Calculated properties

crystal & symmetry & system & functional & remark & result & measured \\
\hline
NaB$_6$ (110) surface & Pm-3m, no. 221 & - & PBEsol & - & WF 4.7 eV & - \\
cryolite-type CuNa$_3$F$_6$ & P2$_1$/c, no. 14 & - & r²SCAN+U+rVV10 & - & ρ 3.49 g/cm³; E$_{compound}$ − E$_{competing}$ phases -61 meV/atom & - \\
CrMgLa$_2$O$_6$ & P-1, no. 2 & - & r2SCAN & - & ρ 6.37 g/cm³; E$_{compound}$ − E$_{competing}$ phases -9 meV/atom; cohesive energy E$_c$ 6.20 eV per atom & - \\
ZnBa$_2$O$_3$ (013) surface & Pnma, no. 62 & - & r2SCAN & - & surface energy γ 0.6 J/m2 & - \\
Sn$_2$Pt$_3$Mg$_2$ (01-18) surface & R3m, no. 160 & - & r2SCAN & - & surface energy γ 0.9 J/m2 & - \\
InIr$_2$La$_2$ (010) surface & C2/c, no. 15 & - & r2SCAN & - & surface energy γ 1.0 J/m2 & - \\
In$_2$AgSbTe$_2$ & Cm, no. 8 & - & r²SCAN+rVV10 & - & volume per atom 34 A^3/atom & - \\
SnCdCu$_2$Te$_3$Se & Cm, no. 8 & - & r2SCAN & - & formation energy from the elements -0.3 eV per atom & - \\
Mg2Al7 & C2/m & (310) surface & r2SCAN & - & surface energy γ 0.8 J/m2 & - \\
Mg8Sn & I4/mmm & (100) surface & r2SCAN & - & WF 3.8 eV & - \\
PdCaSi & P2$_1$/c, no. 14 & compare: mixture & PBEsol & - & V$_0$ (PBEsol) 19.03 A^3/atom; PBEsol formation energy -0.821 eV per atom & - \\
Zr$_2$Se$_3$S$_3$ (001) surface & Pm, no. 6 & - & r²SCAN+D4 & - & surface energy γ 0.1 J/m2 & - \\
Y4Ni3Bi8 & P-42m & (111) surface, no spin & r²SCAN+rVV10 & - & surface energy γ 0.9 J/m2 & - \\
Li$_3$La$_2$B$_3$O$_9$ (10-1) surface & P2$_1$/c, no. 14 & - & r2SCAN & perhaps lowered by a distortion & surface energy γ 0.8 J/m2 & - \\
ScGaO3 & C2/m & - & HSE06 & - & minimum direct CB1–CB2 splitting near the CBM (HSE06, up to 5 eV) 0.68 eV & - \\
CuSmSb$_2$ & P4/nmm, no. 129 & - & r2SCAN & - & Wulff shape elongation 1; degree of flatness of the equilibrium particle shape 1.034; percentage of total facet area from the dominant form in the equilibrium morphology 27 %; average surface energy γ$_{avg}$ of the Wulff particle 0.78 J/m2; ΔE$_f$ (5 nm particle) -0.616 eV per atom; Wulff crystal sphericity 0.96 & - \\
FeLi$_3$K$_2$O$_4$ & P2$_1$/c, no. 14 & - & r²SCAN+U & - & ρ 2.93 g/cm³; E$_{compound}$ − E$_{competing}$ phases -14 meV/atom & - \\
Mo$_3$W$_2$Si$_3$ & Ibam, no. 72 & - & PBEsol & - & magnetization M 0.0 μ_B/atom & - \\
CoMn$_2$ & Imma, no. 74 & - & r2SCAN & - & volume per atom 13 A^3/atom & - \\
CuIr$_4$B$_3$ (001) surface & Pmmm, no. 47 & - & RPBE & - & RPBE E$_{ads}$(H$_2$O, molecular) -0.14 eV & - \\
InSiSe$_3$ & P-31m, no. 162 & - & a search for surface states (r²SCAN+rVV10) & - & semilocal-DFT surface bandgap 1.26 eV & - \\
Ba4In2Te2Se5 & P4/mbm & - & r2SCAN & - & volume per atom 33 A^3/atom & - \\
InCdSbTe (010) surface & Pmn2$_1$, no. 31 & against: water & band alignment (HSE06, as a correction to r²SCAN+rVV10) & - & CBM energy above the H⁺/H₂ level at pH 7 (HSE06) 0.06 eV; OER driving force of photogenerated holes at pH 7 from HSE06 -0.25 eV; lower of the HER and OER driving forces at pH 7 for the most stable facet (HSE06) -0.25 eV & - \\
pyrite-type RuSe$_2$ & - & - & evGW0 & - & calculated energy band gap 0.5 eV & optical gap 1.0 eV (pyrite, polycrystal) \\